{"compound": "Rb₄PtPdC₄", "space_group": "P3̄m1", "method": "PET-OMat-S (machine-learned potential)", "remark": "without LO-TO splitting", "highest zone-center phonon frequency [cm-1]": 1801}
{"compound": "NbMoN₂", "space_group": "P6̄m2", "system": "(0001)-plane biaxial strain: -1%", "method": "DFT (r2SCAN)", "volume [Å³/atom]": 10.3}
{"compound": "ordered Sc₀.₇₅Al₀.₂₅N", "space_group": "I4/mmm", "system": "(001)-plane biaxial strain: +0.5%", "method": "DFT (r2SCAN)", "energy relative to the unstrained cell [meV/atom]": 0.599, "mean in-plane stress, positive in tension [GPa]": 2.093}
{"compound": "ordered In₀.₅Ga₀.₅Se", "space_group": "R3m", "system": "lattice fixed to that of InGaS₂", "method": "PBE+D3(BJ)", "calculated band gap [eV]": 0.75}
{"compound": "Sc2InGaO6", "space_group": "P-6m2", "system": "at 1.5 GPa", "method": "DFT (PBEsol)", "lattice constant a [Å]": 3.394, "lattice constant c [Å]": 11.82, "density [g/cm³]": 5.215, "mean distance to the nearest neighbour [Å]": 2.023, "shortest distance from O to its first shell of neighbours [Å]": 1.905, "longest distance from O to its first shell of neighbours [Å]": 2.176}
{"compound": "LaYGa₂O₆", "space_group": "R32", "method": "DFT (PBEsol)", "lattice constant a [Å]": 5.478, "lattice constant c [Å]": 13.09, "density [g/cm³]": 6.784, "mean distance to the nearest neighbour [Å]": 2.035, "shortest distance from La to its first shell of neighbours [Å]": 2.354, "longest distance from La to its first shell of neighbours [Å]": 2.354}
{"compound": "In2Au2O3S3", "space_group": "C2", "method": "HSE06@PBE", "calculated band gap [eV]": 0.97}
{"compound": "CaCo₂SnO₆", "space_group": "R32", "system": "P = 9 GPa", "method": "DFT (PBEsol)", "remark": "doubtful: the gap is so narrow that the bands may be crossed or inverted", "calculated band gap [eV]": 0.12}